First-principles data

* the gas-phase ion-pair formation e⁻ + NBr → N⁺ + Br⁻ + e⁻: ωB97M-V//ωB97X-D3(BJ) (remark: not checked against measurements) 0 K thermochemical threshold energy 13.41 eV
* gas-phase DI channel e⁻ + GeHCl2 → 2e⁻ + GeCl2⁺ + H: r²SCAN-D4//ωB97X-D3(BJ) (remark: not checked against measurements) 0 K thermochemical threshold energy 11.40 eV
* gas-phase dissociative electron attachment e⁻ + CuCp(SMe2) → Cu(SMe2) + Cp⁻: r²SCAN-D4//ωB97X-D3(BJ) (remark: not checked against measurements) 0 K thermochemical threshold energy 1.70 eV
* gas-phase dissociative electron attachment e⁻ + Ru(EtCp)(CO)2 → Ru(CO)2⁻ + EtCp: PBE0-D3(BJ)//ωB97X-D3(BJ) (remark: not checked against measurements) 0 K thermochemical threshold energy 2.69 eV
* gas-phase dissociative electron attachment e⁻ + Mn(MeCp)(CO)2 → Mn(CO)2 + MeCp⁻: r²SCAN-D4//ωB97X-D3(BJ) (remark: not checked against measurements; a ground state's spin is unsure) 0 K thermochemical threshold energy 1.97 eV
* gas-phase dissociative ionization e⁻ + MoCl3(OiPr) → MoCl3 + OiPr⁺ (rearranged) + 2 e⁻: ωB97M-V//ωB97X-D3(BJ) (remark: not checked against measurements) 0 K thermochemical threshold energy 8.90 eV
* gas-phase negative ion formation via e⁻ + InH2Br → InHBr⁻ + H: CCSD(T)//ωB97X-D3(BJ) (remark: not checked against measurements) 0 K thermochemical threshold energy 0.62 eV
* gas-phase ion-pair formation e⁻ + TeH(SiMe3) → TeH⁻ + SiMe3⁺ + e⁻: ωB97M-V//ωB97X-D3(BJ) (remark: not checked against measurements) 0 K thermochemical threshold energy 7.02 eV
* gas-phase electron-impact dissociative ionization BHBr + e⁻ → H⁺ + BBr + 2e⁻: PBE0-D3(BJ)//ωB97X-D3(BJ) (remark: not checked against measurements) 0 K thermochemical threshold energy 16.58 eV
* gas-phase dissociative electron attachment e⁻ + Te(iPr)Cl → TeCl⁻ + iPr: B2GP-PLYP-D3(BJ)//ωB97X-D3(BJ) (remark: not checked against measurements) 0 K thermochemical threshold energy -0.17 eV
* Br⁻ production by DEA to gas-phase SeBr2 with SeBr as the neutral fragment: CCSD(T)//ωB97X-D3(BJ) (remark: not checked against measurements) 0 K thermochemical threshold energy -1.32 eV
* gas-phase dissociative electron attachment e⁻ + SiH3(nPr) → SiH2(nPr)⁻ + H: B2GP-PLYP-D3(BJ)//ωB97X-D3(BJ) (remark: not checked against measurements) 0 K thermochemical threshold energy 2.74 eV
* the gas-phase dissociative electron attachment e⁻ + GeCl3(StBu) → GeCl3 + StBu⁻: r²SCAN-D4//ωB97X-D3(BJ) (remark: not checked against measurements) 0 K thermochemical threshold energy 0.97 eV
* gas-phase ion-pair formation e⁻ + SiH(NMe2)2 → Si(NMe2)2⁺ + H⁻ + e⁻: CCSD(T)//ωB97X-D3(BJ) (remark: not checked against measurements) 0 K thermochemical threshold energy 8.63 eV
* EI fragmentation CHF2CN + e⁻ → [CN]⁺ + CHF2 + 2e⁻ (gas phase), parent molecule: difluoroacetonitrile: r²SCAN-D4//ωB97X-D3(BJ) 0 K thermochemical threshold energy 18.50 eV
* the gas-phase dissociative ionization e⁻ + Nb(O)H → NbO⁺ + H + 2 e⁻: r²SCAN-D4//ωB97X-D3(BJ) (remark: not checked against measurements) 0 K thermochemical threshold energy 10.14 eV
* gas-phase dissociative ionization e⁻ + Ru(acac)2 → Ru(acac)⁺ + acac + 2 e⁻, acac: acetylacetonato: ωB97M-V//ωB97X-D3(BJ) (remark: not checked against measurements) 0 K thermochemical threshold energy 10.96 eV
* gas-phase dissociative ionization e⁻ + InMe2Br → InMe2⁺ + Br + 2 e⁻: r²SCAN-D4//ωB97X-D3(BJ) (remark: not checked against measurements) 0 K thermochemical threshold energy 9.70 eV
* the gas-phase dissociative ionization e⁻ + Zn(GeH3)Cl → Zn(GeH3) + Cl⁺ + 2 e⁻: B2GP-PLYP-D3(BJ)//ωB97X-D3(BJ) (remark: not checked against measurements) 0 K thermochemical threshold energy 17.37 eV
* gas-phase negative ion formation via e⁻ + NbBr2 → NbBr⁻ + Br: r²SCAN-D4//ωB97X-D3(BJ) (remark: not checked against measurements; a ground state's spin is unsure) 0 K thermochemical threshold energy 3.09 eV
* gas-phase dissociative ionization e⁻ + AsH2(OtBu) → AsH(OtBu)⁺ + H + 2 e⁻: ωB97M-V//ωB97X-D3(BJ) (remark: not checked against measurements) 0 K thermochemical threshold energy 10.38 eV
* gas-phase ion-pair formation e⁻ + SiCl(NMe2) → SiCl⁺ + NMe2⁻ + e⁻: PBE0-D3(BJ)//ωB97X-D3(BJ) (remark: not checked against measurements) 0 K thermochemical threshold energy 10.95 eV
* the gas-phase dissociative ionization e⁻ + BaI2 → BaI + I⁺ + 2 e⁻: r²SCAN-D4//ωB97X-D3(BJ) (remark: not checked against measurements) 0 K thermochemical threshold energy 14.22 eV
* the gas-phase ion-pair formation e⁻ + Ge(OH)(OtBu) → Ge(OH)⁺ + OtBu⁻ + e⁻: ωB97M-V//ωB97X-D3(BJ) (remark: not checked against measurements) 0 K thermochemical threshold energy 9.01 eV
* gas-phase dissociative electron attachment e⁻ + Cu(NH2)(acac) → Cu(acac) + NH2⁻, acac: acetylacetonato: ωB97M-V//ωB97X-D3(BJ) (remark: not checked against measurements; the double hybrid and the other functionals disagree) 0 K thermochemical threshold energy 1.68 eV
* the gas-phase ion-pair formation e⁻ + TiF4(NH3) → TiF3(NH3)⁺ + F⁻ + e⁻: r²SCAN-D4//ωB97X-D3(BJ) (remark: not checked against measurements) 0 K thermochemical threshold energy 9.37 eV
* gas-phase ion-pair formation e⁻ + EtCpH → C5H5⁻ (SMILES [C]1=CC=CC1) + C2H5⁺ + e⁻, parent molecule: 1-ethylcyclopentadiene: ωB97M-V//ωB97X-D3(BJ) (remark: not checked against measurements) 0 K thermochemical threshold energy 11.29 eV
* gas-phase dissociative ionization e⁻ + GaMe2(vinyl) → GaMe2⁺ + C2H3 + 2 e⁻: ωB97M-V//ωB97X-D3(BJ) (remark: not checked against measurements) 0 K thermochemical threshold energy 9.50 eV
* gas-phase ion-pair formation e⁻ + ZrMeCl → ZrMe⁺ + Cl⁻ + e⁻: r²SCAN-D4//ωB97X-D3(BJ) (remark: not checked against measurements; a ground state's spin is unsure) 0 K thermochemical threshold energy 7.90 eV
* the gas-phase ion-pair formation e⁻ + La(iPr-fmd) → La⁺ + iPr-fmd⁻ + e⁻, iPr-fmd: N,N'-diisopropylformamidinato: PBE0-D3(BJ)//ωB97X-D3(BJ) (remark: not checked against measurements; a ground state's spin is unsure; an atom's spin-orbit lowering may be too small) 0 K thermochemical threshold energy 7.89 eV
* gas-phase dissociative electron attachment e⁻ + SnH2(OMe) → SnH2 + OCH3⁻: r²SCAN-D4//ωB97X-D3(BJ) (remark: not checked against measurements) 0 K thermochemical threshold energy 0.81 eV
* gas-phase dissociative electron attachment e⁻ + SiMe3(CH2Ph) → SiMe2(CH2Ph) + CH3⁻: B2GP-PLYP-D3(BJ)//ωB97X-D3(BJ) (remark: not checked against measurements) 0 K thermochemical threshold energy 3.89 eV